DFT results

When a defect pair of a boron vacancy and the hydrogen interstitial in zinc-blende BN (charge +1, spin 3/2, about C3v symmetry, nucleus: B with 4 N at 1.55 to 1.56 Å, 3.12 Å from the atom with the most spin, mean of 3 alike) is calculated with HSE (remark: a state with opposed spins is lower; not HSE06's ground state; in a test radical the isotropic part was over 25% off the all-electron value), the principal ¹¹B hyperfine coupling constant of smallest magnitude is -0.10 MHz, the intermediate-magnitude principal value of A(¹¹B) is -1.50 MHz, the ¹¹B hyperfine tensor eigenvalue of largest magnitude is -1.55 MHz and the core spin-polarisation contribution to the ¹¹B Fermi contact term is -0.03 MHz.
When a defect pair of arsenic incorporated on the nitrogen sublattice and boron incorporated on the gallium sublattice in wurtzite GaN in P6_3mc (charge +1, spin 1/2, about Cs symmetry, nucleus: B with 3 N at 1.57 Å and 1 As at 2.22 Å, part of the defect, 2.22 Å from the atom with the most spin) is calculated with HSE (remark: in a test radical the isotropic part was over 25% off the all-electron value), the principal ¹¹B hyperfine coupling constant of smallest magnitude is -7.40 MHz, the intermediate-magnitude principal value of A(¹¹B) is -23.5 MHz, the ¹¹B hyperfine tensor eigenvalue of largest magnitude is -23.5 MHz and the core spin-polarisation contribution to the ¹¹B Fermi contact term is -4.21 MHz.
We ran HSE on a defect pair of boron incorporated on the silicon sublattice and hafnium incorporated on the silicon sublattice in low quartz (SiO2) (charge 0, spin 1/2, about C1 symmetry, nucleus: B with 4 O at 1.40 to 1.49 Å, part of the defect, 1.48 Å from the atom with the most spin) (remark: in a test radical the isotropic part was over 25% off the all-electron value) and found that its principal ¹¹B hyperfine coupling constant of smallest magnitude is -17.2 MHz, its intermediate-magnitude principal value of A(¹¹B) is -19.5 MHz, its ¹¹B hyperfine tensor eigenvalue of largest magnitude is -26.7 MHz and its core spin-polarisation contribution to the ¹¹B Fermi contact term is 1.47 MHz.
We ran HSE on a defect pair of boron incorporated on the silicon sublattice and magnesium incorporated on the silicon sublattice in beta-Si3N4 (charge 0, spin 1/2, about C1 symmetry, nucleus: B with 3 N at 1.48 to 1.50 Å, part of the defect, 2.75 Å from the atom with the most spin) (remark: in a test radical the isotropic part was over 25% off the all-electron value) and found that its principal ¹¹B hyperfine coupling constant of smallest magnitude is -0.51 MHz, its intermediate-magnitude principal value of A(¹¹B) is -1.05 MHz, its ¹¹B hyperfine tensor eigenvalue of largest magnitude is 1.69 MHz and its core spin-polarisation contribution to the ¹¹B Fermi contact term is 0.47 MHz.
We ran HSE on a defect pair of boron incorporated on the carbon sublattice and antisite silicon on the carbon sublattice in 4H-SiC (4H polytype, charge 0, spin 1/2, on the quasi-cubic site of C and the quasi-cubic site of C, about C1 symmetry, nucleus: B with 4 Si at 1.92 to 1.98 Å, part of the defect and with the most spin) (remark: in a test radical the isotropic part was over 25% off the all-electron value) and found that its principal ¹¹B hyperfine coupling constant of smallest magnitude is 3.98 MHz, its intermediate-magnitude principal value of A(¹¹B) is 5.28 MHz, its ¹¹B hyperfine tensor eigenvalue of largest magnitude is 53.5 MHz and its core spin-polarisation contribution to the ¹¹B Fermi contact term is -21.6 MHz.